First-principles data

At the rev-vdW-DF2 level, the reaction Hf(N(CH3)2)N* + H* → HfN* + HN(CH3)2* on Hf/N-terminated HfN(100) (remark: the program warned about an electronic state; the saddle is only one stage's, and another may be higher; DFT didn't follow the whole path) shows a hafnium-nitrogen distance in the activated complex (bond being broken) of 2.65 Å, a forming N-H bond distance at the TS of 1.04 Å, a magnitude of the imaginary frequency at the transition state in the rigid-slab approximation of 93 cm⁻¹, a Bader charge on the adsorbate in the transition state (net) of -0.30 e and a ZPE difference between transition state and initial state of 0.17 eV.